Simulation summary

Calculations on Rb5Cl3Br2 (space group Immm, orthorhombic) (+1% biaxial strain in the (001) plane) with optB88-vdW yield an energy relative to the unstrained cell of 0.749 meV/atom and a mean in-plane stress, positive in tension of 0.315 GPa.